| compound | symmetry | system | functional | remark | result |
|---|---|---|---|---|---|
| HfPd2In | P4/mmm | -0.8% biaxial strain in the (001) plane | PBEsol+DMFT | - | largest lasting moment of a d shell in the paramagnet 0.016 μB; largest instantaneous moment of a d shell 0.777 μB; mass enhancement of the quasiparticles 1.011 |
| Au₅Cr₃ | Cmmm, no. 65 | - | PBEsol+DMFT | not the ground state | largest lasting moment of a d shell in the paramagnet 4.498 μB; largest instantaneous moment of a d shell 4.559 μB |